Calculated properties

According to DD-PBE0 on HSE06 geometries, the complex formed by a F substitutional on O and a Ti substitutional on Hf in HfO2 in Pca2_1, orthorhombic (charge -1, spin 1, on the O site with 3 Hf at a mean 2.10 Å, about C1 symmetry, nucleus: Hf with 7 O at 2.06 to 2.29 Å, 3.48 Å from the atom with the most spin) (remark: the electron may be partly the host's own) has a net spin on the atom (in its Voronoi cell) of 0.004 electrons.